{"compound": "arsenic-substituted Al0.67Sc0.33N in the layered hexagonal structure held planar, with 2.08% of anion sites occupied by As", "system": "zero pressure, one Al32Sc16N47As SQS", "method": "HSE06 on r2SCAN+rVV10 geometries", "remark": "not checked against measurements", "relative energy (wurtzite phase = 0) [meV per formula unit]": 126.1}
{"compound": "amorphous In-Ga oxide (In:Ga = 1:1)", "system": "O atom (bonded to 2 In and 1 Ga; 2.70 Å from the defect) at an O vacancy holding one H (charge +1; as H on metal; the missing O was bonded to 1 In and 2 Ga; nearest metals Ga at 1.9 Å, In at 2.3 Å, Ga at 2.8 Å, In at 3.5 Å and In at 3.6 Å)", "method": "HSE06 on r2SCAN geometries", "remark": "such values missed their lab check; a learned potential made the glass", "¹⁷O C_Q [MHz]": 6.07}
{"compound": "clean (-111)-oriented monoclinic HfO2 surface", "system": "surface Hf atom (bonded to 6 O, and to Cl of the adsorbate; 1.3 Å below the adsorbate-free surface's top heavy atom; one of 3 alike) beside the adsorbed product of the step TiCl3* → TiCl2* + Cl* (earlier: TiCl4 dissociates at its bond to Cl), coverage 0.76 × 10¹⁴ cm⁻²", "method": "r2SCAN ΔSCF on r2SCAN+rVV10 geometries", "remark": "its lab check passed, but had no case like this; the product may have lower forms; less sure for a transition metal in a compound", "Hf 4f7/2 CLS relative to the substrate component [eV]": 0.28, "Hf 4f7/2 BE shift from the substrate line (initial-state part only) [eV]": 0.25, "Hf 4f7/2 final-state shift vs. the substrate line [eV]": 0.03}
{"compound": "reaction Ti(N(CH3)2)Cl2* → Ti(N(CH3)2)Cl* + Cl* on Si-terminated C49-TiSi2(021) (axes a < c < b)", "method": "rev-vdW-DF2", "breaking Ti-Cl bond distance at the TS [Å]": 2.88, "abs(ν_imag) at the TS, rigid slab [cm^-1]": 48, "net Bader charge on the adsorbate in the activated complex [e]": -0.56, "ZPE correction to the forward barrier [eV]": -0.01}
{"compound": "In+Lu co-substituted AlN in the zinc blende structure (cation site fractions: In 4.17%, Lu 4.17%)", "system": "zero pressure, one Al44In2Lu2N48 SQS", "method": "DFT-PBEsol", "remark": "not checked against measurements", "a-axis lattice parameter [Å]": 4.430}
{"compound": "the reaction cyclo[CH(SiI3)CHCHCHCH]* → cyclo[CH(SiI2)CHCHCHCH]* + I* on Si-terminated Mo5Si3(110)", "method": "optB88-vdW//rev-vdW-DF2", "remark": "the same calculation in rev-vdW-DF2 missed its lab check; an earlier saddle may be higher", "reaction barrier measured from the adsorbed reactant [eV]": 0.36, "apparent activation barrier, referenced to the gas-phase reactant [eV]": -1.53}
{"compound": "O-site F dopant in a-Ga2O3", "system": "in place of an O atom that had three Ga nearest neighbors at 1.90, 1.90 and 1.98 Å", "method": "DD-PBE0", "remark": "a learned potential made the glass; not checked against measurements; one site in one model", "Fermi level, counted upwards from the conduction band minimum, at which the ion takes two electrons and parts into a neutral O vacancy and a distant ion (charge +1) [eV]": -0.46}
{"compound": "aqueous complexation reaction [Hf(OH)2(H2O)6]2+ + C2H6O2 = [Hf(C2H5O2)(OH)(H2O)6]2+ + H2O", "system": "ligand, in any protonation state: ethylene glycol", "method": "r2SCAN-D4/SMD//B3LYP-D4 with no outer waters", "remark": "not checked against measurements, and ωB97M-V/SMD's mean absolute error on binding constants is 9.3 log units", "log10(Keq) at T = 25 °C": 0.5}